{"compound": "amorphous oxide with a metal composition of In:Ga:Zn = 1:2:1", "system": "Ga atom (bonded to 5 O; 3.97 Å from the defect) at an O vacancy (charge 0; the missing O was bonded to 1 In and 2 Ga; nearest metals Ga at 1.5 Å, Ga at 1.6 Å, In at 2.3 Å, Zn at 2.9 Å and Zn at 2.9 Å)", "method": "HSE06 on r²SCAN geometries", "remark": "such values missed their lab check; a learned potential made the glass", "quadrupole coupling C_Q of ⁷¹Ga [MHz]": 10.7}